Calculated properties

Task: estimate the rev-vdW-DF2 result for Pt₃Ta₂S₄Se₆ (P3m1).
Answer: DOS within ~0.4 eV of EF 0.348 states/eV per atom

Task: estimate the HSE12 result for Lu₆O₃N₂ (C2/m) (ε_biax = -1.5% in the (100) plane).
Answer: DOS within ~0.4 eV of EF 0.261 states/eV per atom

Task: estimate the mBEEF result for Pd₄Zr₂HfAs₄ (Pm) (+1.5% axial strain in the [001] direction) (remark: doubtful: the average over energy may be far from the value at the Fermi level itself, and can even change the other way).
Answer: DOS within ~0.4 eV of EF 0.210 states/eV per atom

Task: estimate the SOGGA result for Ta2MoRu8Ni (P3m1) (on the lattice of Ta2MoCo8Ni).
Answer: DOS within ~0.4 eV of EF 0.900 states/eV per atom

Q: What does r²SCAN give for FeTaB₂ (Pnma) (at the lattice parameters of MoFeB₂)?
A: The DOS within ~0.4 eV of EF is 0.547 states/eV per atom.

Task: estimate the HSE result for IrPb (Cmcm).
Answer: DOS within ~0.4 eV of EF 0.361 states/eV per atom

Q: What does WC give for MnPtNi2N (P4/mmm) (spins up-up-down)?
A: The DOS within ~0.4 eV of EF is 0.945 states/eV per atom, the spin polarisation near the Fermi level is -5.20 %, the maximum spin magnetic moment on a single atom is 3.098 μB and the energy relative to the ferromagnetically initialized state is -47.20 meV per Mn atom.

Q: What does BEEF-vdW give for Al₆As₃Sb₂Bi (C2/m)?
A: The DOS within ~0.4 eV of EF is 0.397 states/eV per atom.

Q: What does GGA-PBEsol give for AlIn₃N₂Sb₂ (Amm2)?
A: The DOS within ~0.4 eV of EF is 0.294 states/eV per atom.

Task: estimate the SOGGA result for NiMn₃Fe₁₂ (Pm3̄m).
Answer: DOS within ~0.4 eV of EF 1.225 states/eV per atom, spin polarisation near the Fermi level 23.20 % and maximum spin magnetic moment on a single atom 2.146 μB

Task: estimate the GFN1-xTB (tight binding) result for SnGe₈C₇ (P3m1).
Answer: DOS within ~0.4 eV of EF 0.274 states/eV per atom

Task: estimate the LAK result for Ca3Au2Zn2Sb4 (P-3m1).
Answer: DOS within ~0.4 eV of EF 0.108 states/eV per atom

Q: What does WC give for Zn₂Ba (C2/c)?
A: The DOS within ~0.4 eV of EF is 0.675 states/eV per atom.

Task: estimate the GGA-PBEsol result for Al₆PdCo₅ (Cmmm) (+1.5% axial strain in the [010] direction).
Answer: DOS within ~0.4 eV of EF 0.527 states/eV per atom, spin polarisation near the Fermi level 14.49 %, maximum spin magnetic moment on a single atom 0.311 μB, E(ε) − E(0) 1.333 meV atom⁻¹ and uniaxial stress σ (positive in tension) 2.814 GPa

Task: estimate the r2SCAN+rVV10 result for V₆Ti₂C₄AsP₃ (Cm).
Answer: DOS within ~0.4 eV of EF 0.389 states/eV per atom

Task: estimate the MVS result for VRu₂O₆ (P4₂/mnm) (at the lattice parameters of Ta₂VO₆).
Answer: DOS within ~0.4 eV of EF 0.831 states/eV per atom